First-principles data

With r2SCAN+rVV10, we obtain for SnSrNa2Te4 (I-42m) a calculated density of 4.49 g/cm3 and a crystal binding energy relative to isolated atoms of 3.18 eV per atom.
With r2SCAN+rVV10, we obtain for MnPtO4 (P1) an E_form of -1.33 eV per atom.
Calculations on BeCaSi (I41md) with r2SCAN yield a bulk elastic modulus of 68 GPa.
With r2SCAN+U, we obtain for CoNiK2F6 (P4/mmm) a volume of 13.1 Å^3/atom.
Calculations on InAgS2 (R-3m) with r2SCAN+rVV10 yield a net spin moment of 0.00 Bohr magnetons per atom.
Calculations on CoWI5 (Cmme) with r2SCAN+U+rVV10 yield a net spin moment of 0.00 Bohr magnetons per atom.
Calculations on AuFe2F3 (C2) (double counting: following, kelvin: 600) with PBEsol+DMFT at 600 K yield a minimum of the magnetic-ion character at the VBM and at the CBM (DMFT, 0 if gapless or if the gap is set by a wide band) of 14 %.
Calculations on FeCu2GeTe4 (I-42m) with r2SCAN yield an E_form of -0.10 eV per atom.